First-principles data

compound & system & functional & remark & result \\
\hline
clean Mo(110) surface & reaction [C2H5O]* + HfCl4 → Cl* + [C2H5O]HfCl3 at a full inhibitor layer of ethanol (bound by EtOH → C2H5O* + ½ H2; 5.9 per nm²), less one molecule per cell,, surface cell area 1.54 nm² & r2SCAN+rVV10 & the reference layer relaxed to a lower form & reacting Hf···O separation at the transition state 2.84 angstrom; reacting Hf···Cl separation at the transition state 2.46 angstrom; reacting Cl···Mo separation at the transition state 3.75 angstrom; reacting O···Mo separation at the transition state 2.35 angstrom \\
amorphous Si$_3$N$_4$ with 4.3 NH$_2$ and 4.3 NH per 100 Å² of surface & reaction [C5H7O2]* + HfCl4 → Cl* + [C5H7O2]HfCl3 at a full inhibitor layer of acetylacetone (enol) (bound by Hacac + NH2* → C5H7O2* + NH3; 3.4 per nm²), less one molecule per cell,, surface cell area 1.16 nm² & r2SCAN+rVV10 & an unconfirmed saddle; one patch of a glass that a learned potential made; the slab has a lower form & reacting Hf···O separation at the transition state 2.19 angstrom; reacting Cl···Si separation at the transition state 2.62 angstrom; reacting Hf···Cl separation at the transition state 2.54 angstrom; reacting O···Si separation at the transition state 2.20 angstrom \\
amorphous HfO$_2$ film surface with an areal OH density of 6.7/nm² & reaction [C11H19O2]* + HfCl4 → Cl* + [C11H19O2]HfCl3* at a full inhibitor layer of 2,2,6,6-tetramethyl-3,5-heptanedione (enol) (bound by Hthd + OH* → C11H19O2* + H2O; 1.7 per nm²), surface cell area 1.19 nm² & r2SCAN+rVV10 & an unconfirmed saddle; one patch of a glass that a learned potential made & shorter forming-or-breaking Hf-O distance at the TS 2.36 angstrom; longer active Hf-O distance in the transition state 2.43 angstrom; shorter forming-or-breaking Cl-Hf distance at the TS 2.43 angstrom; longer active Cl-Hf distance in the transition state 3.63 angstrom \\
clean Cu(111) surface & reaction [C5H9O2]* + Hf(NMe2)4 → NMe2* + [C5H9O2]Hf(NMe2)3* (Hf(NMe2)4 = tetrakis(dimethylamido)hafnium) at a full inhibitor layer of pivalic acid (bound by tBuCOOH → C5H9O2* + ½ H2; 3.4 per nm²), less one molecule per cell,, surface cell area 1.48 nm² & r2SCAN+rVV10 & an unconfirmed saddle & reacting Hf···O separation at the transition state 2.07 angstrom; reacting Hf···N separation at the transition state 3.16 angstrom; reacting N···Cu separation at the transition state 2.02 angstrom \\
amorphous SiO$_2$ film surface with an areal OH density of 4.1/nm² & reaction [C2H3O2]* + HfCpCl3 → Cl* + [C2H3O2]Hf(C5H5)Cl2 (HfCpCl3 = trichloro(cyclopentadienyl)hafnium) at a full inhibitor layer of acetic acid (bound by AcOH + OH* → C2H3O2* + H2O; 3.4 per nm²), less one molecule per cell,, surface cell area 1.45 nm² & r2SCAN+rVV10 & an unconfirmed saddle; one patch of a glass that a learned potential made; the slab has a lower form & reacting Hf···O separation at the transition state 2.62 angstrom; reacting Cl···Si separation at the transition state 2.60 angstrom; reacting Hf···Cl separation at the transition state 2.53 angstrom; reacting O···Si separation at the transition state 1.78 angstrom \\
native copper oxide modeled as Cu$_2$O(100) with 5.6 bridging OH nm⁻² & reaction Hf(NMe2)4 → Hf(NMe2)3* + NMe2* (Hf(NMe2)4 = tetrakis(dimethylamido)hafnium) at a full inhibitor layer of ethanol (bound by EtOH + OH* → C2H5O* + H2O; 5.6 per nm²), less one molecule per cell,, surface cell area 1.43 nm² & r2SCAN+rVV10 & an unconfirmed saddle & reacting Hf···O separation at the transition state 2.28 angstrom; reacting N···Cu separation at the transition state 2.49 angstrom; reacting Hf···N separation at the transition state 2.24 angstrom \\
Co native oxide surface model: wurtzite CoO(0001), 5.7 OH/nm², all bridging & reaction [C2H3O2]* + Hf(NMe2)4 → NMe2* + [C2H3O2]Hf(NMe2)3* (Hf(NMe2)4 = tetrakis(dimethylamido)hafnium) at a full inhibitor layer of acetic acid (bound by AcOH + OH* → C2H3O2* + H2O; 5.7 per nm²), less one molecule per cell,, surface cell area 1.40 nm² & r2SCAN+rVV10 & other bonds change too & reacting Hf···O separation at the transition state 2.19 angstrom; reacting N···Co separation at the transition state 1.95 angstrom; reacting Hf···N separation at the transition state 3.18 angstrom \\
clean Ru(0001) surface & reaction [C4H7O]* + Hf(MeCp)2Me(OMe) → Me* + [C4H7O]Hf(MeCp)2(OMe)* (Hf(MeCp)2Me(OMe) = methoxo(methyl)bis(methylcyclopentadienyl)hafnium) at a full inhibitor layer of butanal (bound by butanal → C4H7O* + ½ H2; 3.8 per nm²), surface cell area 1.57 nm² & r2SCAN+rVV10 & an unconfirmed saddle & reacting Hf···O separation at the transition state 3.82 angstrom; reacting Hf···C separation at the transition state 3.00 angstrom; reacting C···Ru separation at the transition state 3.86 angstrom; reacting O···Ru separation at the transition state 2.04 angstrom \\
clean (100)-oriented TiN surface & reaction [CH3O]* + Hf(NMe2)4 → NMe2* + [CH3O]Hf(NMe2)3 (Hf(NMe2)4 = tetrakis(dimethylamido)hafnium) at a full inhibitor layer of trimethoxy(propyl)silane (bound by Si(nPr)(OMe)3 → SiC5H13O2* + CH3O*; 1.7 per nm²), surface cell area 1.78 nm² & r2SCAN+rVV10 & an unconfirmed saddle & reacting Hf···O separation at the transition state 2.06 angstrom; reacting N···Ti separation at the transition state 2.11 angstrom; reacting Hf···N separation at the transition state 3.09 angstrom \\